Crystal, Symmetry, System, Theory, Remark, Result
Ba3PtN, Pnma, -, r²SCAN+rVV10, -, density 7.30 g/cm³; cohesive energy 4.19 eV/atom; states at Fermi level 0.623 per eV per atom
Hg3In2Ga4S12, I-4, -, HSE06, -, calculated least direct gap 2.46 eV
(111) YAg surface, Pm3̄m, -, PBE, -, work function 3.05 eV
GaAs grown at 1000 °C and anion share 0.58 with Be and Te doping concentrations of 10^19 and 10^18.5 cm⁻³, -, -, VASP (PBEsol with hybrid band edges), -, log10 of the holes per cm³ 18.83; log10 of the solubility per cm³ 20.53; supersaturation -0.569 eV
ScBe3AlC3, R3m, -, r²SCAN, -, density 3.10 g/cm³; energy above competing phases 45 meV/atom; cohesive energy 5.64 eV/atom
β-GaS, P63/mmc, -, optB86b-vdW, -, magnetic moment 0.00 μB/atom
LaCuOS, P4/nmm, -, r²SCAN, -, magnetic moment 0.00 μB/atom
La₂Ni₂I, P6₃/mmc, -, r²SCAN+rVV10, -, volume 25.6 Å³/atom
"MoS2: monolayer MoS2 with 1 Mo, 1 O and 2 H added, structure 3004a1", -, -, our DFT code (PBEsol), -, energy from the start -0.36 eV
Ba₅Ta₂O₁₀, C2, -, a learned potential, -, "height above the crystal of the lowest other structure that a search finds, as a learned potential alone relaxes both -2 meV per atom"
LuAuO₄, Cmmm, -, r²SCAN+rVV10, -, formation energy -1.54 eV/atom
hexagonal YbCu₅, -, -, r²SCAN, -, density 9.39 g/cm³; energy above competing phases -39 meV/atom; cohesive energy 3.75 eV/atom; states at Fermi level 0.64 per eV per atom
(202̄1) Ta₆CN₂ surface, P3̄1m, -, r²SCAN, -, surface energy 3.08 J/m2
Tl₂Cu₂GeS₄, Ibam, -, HSE06+D3, -, magnetic moment 0.00 μB/atom
ZrNiCuSi₂, P4/nmm, -, "a learned potential, on a structure that the potential relaxed and DFT didn't", -, "volume by a learned potential, on a structure that it relaxed and DFT didn't 13.84 Å³ per atom; formation energy by a learned potential, on a structure that it relaxed and DFT didn't -0.653 eV per atom; energy above rivals by a learned potential, on a structure that it relaxed and DFT didn't 7 meV per atom"
Ba₃WN₄, Pbca, -, r²SCAN, -, density 6.24 g/cm³; energy above competing phases -193 meV/atom; cohesive energy 5.29 eV/atom
TlAlSi2P4, P-42m, (001) surface, "HSE06, with the vacuum from r²SCAN+rVV10", -, ionisation energy by HSE06 4.18 eV; electron affinity by HSE06 2.84 eV
⅔ P + ⅓ CF3 on Si(111) at +3% strain, -, -, VASP (PBE), counted from the hydrogen-terminated face, added surface stress 2.71 N/m
BaMg₂(SO₄)₃, R3̄c, -, r²SCAN, -, magnetic moment 0.00 μB/atom
(001) ZrVSi surface, P4/nmm, -, r²SCAN, -, work function 2.82 eV
(011) TiAsTe surface, Immm, -, r²SCAN+rVV10, -, work function 4.98 eV
Ca₂GaTaO₆, P2₁/c, -, r²SCAN, -, volume 11.5 Å³/atom
C15 LaPt2, Fd-3m, (100) surface, PBE, -, surface energy 1.17 J/m2
Ti5AlSb2, I4/mcm, (321) surface, r²SCAN, -, surface energy 1.69 J/m2